Computed values

decomposition of chemisorbed or physisorbed C2H2 to surface-bound CHC and H on Ni/Si-terminated NiSi(111); rev-vdW-DF2 (remark: not checked against measurements); reaction energy (each species adsorbed separately) 0.70 eV
Mo (110), bare, GaCl3 adsorbed on a full inhibitor layer of butanethiol (bound by BuSH → C4H9S* + ½ H2; 5.9 per nm²), less one molecule per cell,, 1.54 nm² supercell, gas pressure 10 Pa; transition-state theory on optB88-vdW//r2SCAN+rVV10 (remark: not checked against measurements; with estimated vibrations); log10 of the equilibrium fractional coverage by the intact molecule, ignoring reactions (250 °C) -7.8
gaseous VCl4, name: vanadium tetrachloride; PBE0-D3(BJ)//ωB97X-D3(BJ) (remark: not checked against measurements); vertical ionization energy 9.44 eV; adiabatic ionization energy 9.27 eV; vertical electron affinity 3.50 eV; adiabatic electron affinity 3.98 eV; anion vertical detachment energy 4.39 eV
otherwise unpassivated Ge(001)-(2×1), reaction BH2* → BH* + H* (decomposition of an adsorbed fragment; the group's H moves to a surface Ge atom that is bonded to its site, and its B atom bonds to a surface Ge atom that is bonded to its site) at neighbouring atoms of two dimers in one row (Ge-BH2 and Ge-H), in-plane supercell area 2.56 nm²; RPBE//r2SCAN+rVV10 (remark: r2SCAN+rVV10 missed its lab check on barriers; other bonds change too; the surface rearranged as it relaxed); activation barrier (from the start of the path) 1.40 eV; reverse barrier 0.51 eV
step in which adsorbed CH3CH and adsorbed O react to give adsorbed CH2CH and adsorbed OH on Cu(111); RPBE//rev-vdW-DF2 (remark: not checked against measurements); reaction energy (each species adsorbed separately) -0.30 eV
O at the coincidence interface of Ru(0001) with O-terminated α-quartz SiO2(0001), one solute atom per 0.82 nm², matched at 13:4 surface cells, rotated by 13.9°, SiO2 strained by -0.9% and -0.9%; RPBE (remark: not checked against measurements; an idealized interface, with no sites tried inside the SiO2); segregation energy from an interstitial site in bulk Ru (negative if bound) (most stable site) -3.30 eV
isolated system of one neutral lithium atom and one neutral iron atom, ΔE = E_pair − ΣE_atom, lowest electronic state identified; scalar-relativistic PBE0 (remark: not checked against measurements); interaction energy (0.3 Å apart) 705.2 eV; interaction energy (0.35 Å apart) 476.6 eV; interaction energy (0.4 Å apart) 334.2 eV; interaction energy (0.45 Å apart) 242.3 eV; interaction energy (0.5 Å apart) 180.5 eV; interaction energy (0.6 Å apart) 105.1 eV
wurtzite GaN (P63mc), Ge on Ga's site next to interstitial N, charge 0, Cs symmetry; PBEsol at r2SCAN's lattice; bond length N-N (at the defect) 1.421 Å
stepped 4H-SiC(000-1) surface with bilayer steps, H-terminated except at the reaction site, reaction BH3(g) → BH2* + H* (dissociative adsorption; BH2 goes to the C atom and H to the Si atom) at an atom of a step's edge and the lower terrace's nearest (bare Si and bare C), in-plane supercell area 2.62 nm²; rev-vdW-DF2//r2SCAN+rVV10 (remark: not checked against measurements); reaction energy (from the separated reactants to the product) -3.74 eV
H2 adsorbate on a tetragonal MoSi2(112) slab with Si termination and a pre-existing Si adlayer of 12.1 atoms/nm², slab cell with a surface area of 1.24 nm²; rev-vdW-DF2; net Bader charge on the adsorbate -0.01 e; work function change on adsorption 0.00 eV; highest harmonic wavenumber of the adsorbate 4259 cm-1
Al2O3 with an amorphous structure, one Ne atom, at one cell's limiting aperture, a ring window of 5 Al and 5 O atoms, centered 1.81 Å from the closest atom of the undeformed glass, nearest contact Ne–O 2.13 Å; rev-vdW-DF2 on r2SCAN+rVV10 geometries (remark: not checked against measurements; a learned potential made the glass; bonds of the glass change); barrier to permeation (highest point of the easiest path through the glass, relative to the free gas) 3.03 eV; barrier to diffusion (highest point of the easiest path through the glass, relative to the lowest site) 2.43 eV
gas-phase dissociative electron attachment e⁻ + IrCp(cod) → Ir(cod) + Cp⁻, cod: 1,5-cyclooctadiene; B2GP-PLYP-D3(BJ)//ωB97X-D3(BJ) (remark: not checked against measurements); thermochemical threshold energy at 0 K 3.38 eV